First-principles data

With DFT (PBEsol), we obtain for Mg1 O1 (Fm$\bar{3}$m) (under uniaxial strain of -0.8% in the [001] direction) an average electron effective mass of 0.35 m_0.